DFT results

The neutral Al vacancy (VAl) (site 1 of 2) in InAl3Sb4 in I-42m (vs. pure elements, 32 atoms/cell) was studied in r2SCAN, where its defect formation enthalpy ΔHf equals 2.9 eV. The neutral Ta vacancy (VTa) (16-fold site) in Ta6Ru7 in R-3m (Ta-rich case, periodic cell with 52 atoms) was studied in PBEsol, where its defect formation enthalpy ΔHf equals 2.9 eV. Within MS0, a neutral P antisite on the Ge site (PGe) in a sheet of GeP (P-rich case, periodic cell with 48 atoms) (remark: doubtful: it includes the strain energy of another functional's geometry) is found to have a defect formation enthalpy ΔHf of 1.3 eV. A neutral Ir antisite on the Si site (IrSi) in Ir3NiSi2 in P-4m2 (vs. pure elements, 24 atoms/cell) was studied in r2SCAN, where its defect formation enthalpy ΔHf equals 3.6 eV. Within HSE06, a neutral Ta antisite on the Ti site (TaTi) (next to 6 Ta, 4 Ti and 4 W) in Ti5Ta5W2 in C2/m (vs. pure elements, 36 atoms/cell) (remark: doubtful: it includes the strain energy of another functional's geometry) is found to have a defect formation enthalpy ΔHf of -0.2 eV. Within OFR2, a neutral Y vacancy (next to 4 Pt and 8 Si) in Y2PtSi3 in Fmmm (24-atom cell, from the pure elements) (remark: doubtful: it includes the strain energy of another functional's geometry) is found to have a defect formation enthalpy ΔHf of 4.3 eV. Within PET-OMat-S (machine-learned potential), the neutral Pd vacancy (Vac_{Pd}) (next to 8 Pd, 2 Pt and 2 V) in VPt2Pd6 in Fmmm (vs. pure elements, 27 atoms/cell) is found to have a defect formation enthalpy ΔHf of 1.3 eV. The neutral Al vacancy (VAl) (site 1 of 3) in SrY2Al9 in R-3m (vs. pure elements, 48 atoms/cell) was studied in PBEsol, where its defect formation enthalpy ΔHf equals 1.4 eV.